{"formula": "decomposition of surface-bound BHCl2 to surface-bound BCl2 and hydrogen adatom on Mo(321)", "xc": "RPBE//rev-vdW-DF2", "remark": "a reactant or product has no intact minimum", "forward activation barrier from the adsorbed reactant [eV]": 0.36, "transition-state energy relative to the gas-phase reactant [eV]": -1.05}
{"formula": "decomposition of surface-bound RuH(PF2)2(PF3)2 to surface-bound Ru(PF2)2(PF3)2 and hydrogen adatom on Ru(0001)", "xc": "rev-vdW-DF2", "remark": "this method missed its lab check; a bond is so stretched that an adsorbate may be little more than its pieces", "forward activation barrier from the adsorbed reactant [eV]": 0.00}